First-principles data

harmonic transition-state theory on rev-vdW-DF2 gives the reaction AlCl2* → AlCl* + Cl* on Al-terminated Ni2Al3(10-11) (remark: this method missed its lab check on barriers) a 200 °C forward rate constant, log10(k/s⁻¹) of 10.6, a 300 °C forward rate constant, log10(k/s⁻¹) of 10.9, a 400 °C forward rate constant, log10(k/s⁻¹) of 11.2 and a log10 of the site-normalized backward rate constant in s⁻¹ at unit coverages, 300 °C of 6.4.
HSE06 hybrid DFT gives a V_O–2H complex near the o-Hf0.5Zr0.5O2(100)/a-SiO2 interface (in the amorphous SiO2, 1.9 Å away from interface 1) (remark: one site in one model; the defect moves or rebonds away from this site; a nearby site is lower; a lower state of another sort isn't counted; the passivant doesn't stay bonded at the defect; not checked against measurements) a binding energy (positive if bound) relative to 2 separate atoms of interstitial H 2.8 Å into the amorphous SiO2 (Fermi level at the VBM of orthorhombic Hf0.5Zr0.5O2) of 0.05 eV.
r²SCAN-D4/SMD//B3LYP-D4 gives the aqueous cleavage of the Si-Ge bond of SiH2(GeH3)-GeH3 (a cluster model of SiGe) by HF (1 further explicit water, etchant at 1 mol/L, associative path) (remark: this method missed its lab check; ωB97M-V's barriers for Ge and SiGe are far above those from measured etch rates) a largest free energy barrier at 25 °C measured from the reactants or any preceding minimum of 133.3 kJ mol⁻¹ and a log10(k_Eyring/s⁻¹) per bond at 25 °C with 1 mol/L etchant of -10.6.
r²SCAN ΔSCF on r²SCAN+rVV10 geometries gives an O atom (in ClMoO2; bonded to Mo) of the adsorbed product of the step N-H* + MoO2Cl2 → N-MoO2Cl* + HCl on amine-functionalized monoclinic HfO2(001) bearing 3.8 bridging NH2 and 3.8 bridging OH groups per square nanometer (coverage = 0.95/nm2) (remark: its lab check passed, but had no case like this; the surface is metastable, as it has a lower form; the product may have lower forms) a ΔBE(O 1s) vs. the substrate peak of 0.63 eV and an O 1s final-state shift vs. the substrate line of -0.32 eV.
HSE06 on r²SCAN+rVV10 geometries gives TiO2 (anatase, 16 f.u.) with Ti partially replaced by 2 Al and 1 Mo (stress-free, lowest-energy arrangement identified) (remark: the same calculation in r2SCAN+rVV10 missed its lab check; these methods wrongly put other TiO2 phases below rutile) an energy difference ΔE relative to the rutile structure of -57.6 meV per formula unit.
r²SCAN+rVV10//rev-vdW-DF2 gives the reaction SiH3CH3* → SiH2CH3* + H* on Si-terminated PtSi(011) (axes b < a < c) precovered with 4.4 PF3 per nm² (slab area 1.58 × 10⁻¹⁴ cm² per cell) (remark: the same calculation in rev-vdW-DF2 missed its lab check on clean surfaces' barriers; the layer rearranges into a lower form than its reference; the layer has a lower arrangement that the search missed; counts from the reactant's rearranged layer; the search may have missed a lower arrangement of the layer) a forward barrier E_a,fwd, referenced to the adsorbed reactant of 0.46 eV.
transition-state theory on rev-vdW-DF2//r²SCAN+rVV10 predicts that the etch step F2(g) → F (on a further Ge) + F (on its neighbour Ge and a further Ge), with the surface's Ge-Ge parted (the first reaction of F2 near the Si-Ge back bond of (*Ge)2SiF2; once the site has reacted with 1 F2) on 2×1-reconstructed Si0.5Ge0.5(100) surface, one F per dimer atom (near the site: one Ge atom starts bonded to Si at 2.37, Ge at 2.43, Ge at 2.44, Ge at 2.44 Å, 1.22 nm² cell) (remark: r2SCAN+rVV10 missed its lab check on barriers; another bond may react more easily; one random arrangement of the alloy) has a base-10 logarithm of the forward rate per unoccupied site in s⁻¹, from the gas at 1 Torr, 25 °C of 4.4, a base-10 logarithm of the forward rate per unoccupied site in s⁻¹, from the gas at 1 Torr, 250 °C of 4.0 and a base-10 logarithm of the forward rate per unoccupied site in s⁻¹, from the gas at 1 Torr, 600 °C of 3.9.
r2SCAN meta-GGA predicts that an O vacancy near the interface of SiO2 on Si0.5Ge0.5(001) strained to Si (2.0 Å into the amorphous SiO2 from interface 1, total charge 0, reaction: Si-Si + HF → Si-F + H-Si) (remark: one path at one site in one model; an end point may not be fully relaxed; more than one step, with one saddle converged; the path dips below its end; the products have a lower arrangement; only H's modes are counted; not checked against measurements) has a vibrational zero-point term in the forward activation barrier for ¹H of -0.159 eV, a zero-point correction to the forward migration or reaction barrier for ²H of -0.112 eV, a ZPVE correction to the reverse reaction barrier with H of -0.124 eV, a ΔZPE of the reverse barrier with deuterium of -0.088 eV, a ZPE correction to the reaction energy (H) of -0.035 eV and a ΔE_ZPE (reaction, D) of -0.025 eV.
HSE06 hybrid DFT gives F_O in amorphous In-Ga-Zn-O (In:Ga:Zn = 4:2:3) (O site, defect-free cell: d(O–Ga) = 1.88 Å, d(O–Zn) = 2.05, 2.06 Å, d(O–In) = 2.41 Å) (remark: a learned potential made the glass; not checked against measurements; one site in one model) a Fermi level, counted upwards from the conduction band minimum, at which the ion takes two electrons and parts into a neutral O vacancy and a distant ion (charge +1) of 0.62 eV.
r2SCAN meta-GGA gives a substitutional Ta impurity at the Zr site complexed with a H interstitial defect (Ta_Zr–H_i) in monoclinic ZrO2 (most stable configuration of each charge state) (remark: the supercell may bias an open shell's anisotropy; not checked against measurements) a lowest of the three principal elastic dipole components, charge -1, Fermi level pinned to the VBM (positive = lattice dilation) of -5.4 eV, a median eigenvalue of P_ij for q = -1 and E_F = E_v (positive = lattice expansion) of 0.2 eV and a largest elastic dipole eigenvalue at charge -1, Fermi energy at the valence-band maximum (positive if the lattice expands) of 4.1 eV.
HSE06 on r²SCAN geometries gives an O atom (bonded to 1 Ga and 2 Zn; 3.21 Å from the defect) at interstitial H (charge -1; as a hydroxyl; nearest metals Ga at 2.5 Å, Zn at 2.5 Å, Ga at 2.5 Å, Ga at 2.7 Å and Ga at 2.8 Å) in amorphous oxide of Ga and Zn in the atomic ratio 2:1 (remark: such values missed their lab check; a learned potential made the glass; metals trap two of the electrons) a ¹⁷O C_Q of 5.44 MHz.
r2SCAN meta-GGA predicts that a Zn atom (neighbours O at 1.88, 1.89 and 1.93 Å; nearest metal Ga at 3.07 Å; 2.64 Å from the defect) at an O vacancy (charge +2; the missing O was bonded to 1 In, 1 Ga and 1 Zn; nearest metals Ga at 2.4 Å, In at 2.5 Å, Zn at 2.6 Å, Ga at 2.8 Å and Zn at 3.3 Å) in low-density a-InGaZnO4 model with ρ = 5.24 g·cm⁻³ (remark: not checked against measurements; a learned potential made the glass; without the cell's charged background, about 0.2 eV higher per unit of positive charge; with the core hole its sign may differ) has an initial-state ΔBE(Zn 1s) vs. the Zn mean in the defect-free film of 0.88 eV and an initial-state zinc 1s core-electron binding energy minus that of the same atom without the defect of 1.05 eV.
r²SCAN+rVV10 gives a Cr interstitial defect (Cr_i) in orthorhombic Sb2Se3 (Pnma) (remark: a lower state may be missing) a number of unpaired electrons in the +3 charge state of 3, a number of unpaired electrons in the +2 charge state of 4, a number of unpaired electrons in the -1 charge state of 3, a number of unpaired electrons in the -3 charge state of 3, a local magnetic moment on the Cr atom in charge state +3, within its PAW sphere of 2.81 μB and a local magnetic moment on the Cr atom in charge state +2, within its PAW sphere of 3.31 μB.
HSE06 on r²SCAN geometries predicts that an O atom (bonded to 3 Ga; 2.64 Å from the defect) at an O vacancy holding one H (charge +1; as H on metal; the missing O was bonded to 1 In and 2 Ga; nearest metals Ga at 1.6 Å, In at 2.1 Å, Ga at 2.1 Å, In at 3.5 Å and Ga at 3.7 Å) in amorphous oxide of In and Ga in the atomic ratio 1:1 (remark: such values missed their lab check; a learned potential made the glass; the sign means little, as η is near 1) has a ¹⁷O C_Q of -4.99 MHz.
RPBE gives F diffusion along the Σ7(321)[-111] STGB in fcc Rh (remark: the same calculation in r2SCAN missed its lab check) a solute segregation energy from the preferred site in bulk rhodium (negative for binding) of -1.29 eV.
HSE06 ΔSCF on r²SCAN+rVV10 geometries predicts that a C atom (in a molecule with no bond to the surface; bonded to 2 H and 2 C; one of 2 alike) of intact adsorbed (benzene)(1,3-cyclohexadiene)ruthenium on amorphous Al2O3 with 7.2 OH per nm² (coverage 0.90 per nm²) (remark: not checked against measurements; one small patch, and a learned potential made the glass; the surface is metastable, as it has a lower form) has a core-level C 1s binding-energy shift (relative to C bonded to 2 H and 2 C in gaseous Ru(C6H6)(chd)) of -0.43 eV.
harmonic transition-state theory on r²SCAN+rVV10//rev-vdW-DF2 predicts that the reaction HfCpCl3* + SiH3* → HfCpCl2* + SiH3Cl* on Si-terminated HfSi(210) (axes b < c < a) (remark: the same calculation in rev-vdW-DF2 missed its lab check on barriers) has a log10 of the forward rate constant in site⁻¹ s⁻¹ at 200 °C and unit coverages of 3.7, a log10 of the forward rate constant in site⁻¹ s⁻¹ at 300 °C and unit coverages of 5.3, a log10 of the forward rate constant in site⁻¹ s⁻¹ at 400 °C and unit coverages of 6.4 and a log10 of the site-normalized backward rate constant in s⁻¹ at unit coverages, 300 °C of 5.7.
rev-vdW-DF2 gives the reaction Ti(CH3)2Cp2* → Ti(CH3)Cp2* + CH3* on Si-terminated C54-TiSi2(111) precovered with 13.2 H per nm² (slab area 1.82 × 10⁻¹⁴ cm² per cell) (remark: this method missed its lab check on clean surfaces' barriers; the layer has a lower arrangement that the search missed; the surface itself rearranges; counts from the reactant's rearranged layer; the top may be too high, as its layer is in a higher form than the reactant's; the search may have missed a lower arrangement of the layer; may include a further rebuilding of the surface; any barrier to entering the layer is left out; only an estimate, as no saddle converged) a transition-state energy relative to the gas-phase reactant of 0.20 eV.
PBEsol on r²SCAN geometries gives Be on Hf's site in HfB2 (P6/mmm) (remark: not checked against measurements; may not be converged with the cell's size) a heat of solution of beryllium (references: bulk Be and bulk Hf) of 4.43 eV.
transition-state theory with Eckart tunneling on r²SCAN-D4//ωB97X-D3(BJ) predicts that the gas-phase reaction HF + SiCl(OSiH3)3 → HCl + SiF(OSiH3)3 (second reactant: a molecular model of a chloride; surface modeled: silica) (remark: not checked against measurements) has a log10 k at 100 °C (high-pressure limit, k in cm³ molecule⁻¹ s⁻¹) of -28.2, a log10 k at 200 °C (high-pressure limit, k in cm³ molecule⁻¹ s⁻¹) of -25.1, a log10 k at 300 °C (high-pressure limit, k in cm³ molecule⁻¹ s⁻¹) of -23.1 and a log10 k at 400 °C (high-pressure limit, k in cm³ molecule⁻¹ s⁻¹) of -21.6.
r²SCAN ΔSCF on r²SCAN+rVV10 geometries gives a surface W atom (bonded to 10 W, and to N of the adsorbate; 0.1 Å above the adsorbate-free surface's top heavy atom) beside intact adsorbed trimethyl(pyrrolidino)silane on clean W(110) surface (coverage = 0.88/nm2) (remark: its lab check passed, but had no case like this) a BE(W 4f7/2) relative to the Fermi edge with single-line experimental calibration of 31.35 eV, a ΔBE(W 4f7/2) vs. the substrate peak of -0.05 eV, an initial-state component of the W 4f7/2 binding energy shift with respect to the substrate line of 0.14 eV and a W 4f7/2 final-state shift vs. the substrate line of -0.19 eV.
HSE06 on r²SCAN geometries gives Si-site Be at the Si core of the 90° Lomer dislocation in SiC (F-43m) (Burgers vector 1/2⟨110⟩, line along ⟨110⟩, glide plane (001), core structure: 5/7 ring, one defect per 12.3 Å of line) (remark: the same calculation in r2SCAN missed its lab check in Si; may be much too strong, as the cell's other dislocations add to the shear; the crystal between the cell's cores is strongly sheared) a dislocation binding energy for a Fermi level 0.34 eV above the valence band maximum, positive if attractive of 2.41 eV and a dislocation binding energy for a Fermi level 2.18 eV above the valence band maximum, positive if attractive of 0.86 eV.
rev-vdW-DF2//r²SCAN+rVV10 predicts that the etch step *TiF3 + *F → TiF4(g) (the Ti is an adatom, and takes F from the terrace) on Ti(0001) with a terrace F coverage of 7.6 nm⁻² (periodic surface cell, 1.19 nm² in area) (remark: not checked against measurements; its electronic state is in doubt; r2SCAN+rVV10's magnetism here may be an artefact) has a reaction energy with the separated products as the final state of 3.86 eV, a reaction energy with the products still adsorbed of 0.41 eV and a product desorption energy of 3.45 eV.
HSE06 on r²SCAN geometries gives β-Ga2O3 (C2/m) with Re on 8.33% of the Ga sites (3.2×10²¹ cm⁻³) (periodic array of neutral dopants, site beside 6 O, at the undoped r2SCAN lattice, no spin-orbit coupling) (remark: not checked against measurements) a Re share of the CB edge of 8.2 % and an energy of the minority-spin conduction band edge relative to the majority-spin edge of 0.075 eV.